1. MgGa3GeN5 in Cmc2_1, No. 36, B_Ge: r²SCAN, against HSE06's band edges B's acceptor level above the valence-band top 0.20 eV, defect's deepest level, from the nearer band edge 0.20 eV